Calculated properties

We ran DFT-r2SCAN on Ti4Ta4Mo3 (space group C2/m) and found that its (ρλ)_max (worst transport axis) is 21.8 ×10⁻¹⁶ Ω m².